Computed values

* Li2TiCl6 (space group P-31m), (10-11) surface: r²SCAN+rVV10 surface energy σ 0.22 J/m^2
* cubic BaSrPd₂(211) slab (space group #225): r²SCAN surface energy σ 0.57 J/m^2
* tetragonal Ga₅Te₈(001) slab (space group #111): r²SCAN surface energy σ 0.04 J/m^2
* hexagonal BiCuTe₂(10-11) slab (space group #186): r²SCAN+rVV10 (remark: may be polar) surface energy σ 0.48 J/m^2
* tetragonal ZrIr₃Pt₂Al₂(114) slab (space group #123): r²SCAN surface energy σ 2.19 J/m^2
* pyrite-type NiS2 (space group Pa-3), (100) surface, no spin: PBE surface energy σ 0.18 J/m^2
* orthorhombic YRhSi(101) slab (space group #62): r²SCAN+rVV10 surface energy σ 1.46 J/m^2
* tetragonal ZrVSi(001) slab (space group #129): r²SCAN surface energy σ 2.09 J/m^2
* Pt5Si2 (space group I4/mcm), (116) surface: r²SCAN surface energy σ 1.85 J/m^2
* TlPb2Cl7 (space group C2/m), (100) surface: r²SCAN+rVV10 surface energy σ 0.15 J/m^2
* tetragonal RhAsO₄(100) slab (space group #109): r²SCAN+rVV10 surface energy σ 1.20 J/m^2
* ThSi2-type BaGe₂(101) slab: PBE surface energy σ 0.53 J/m^2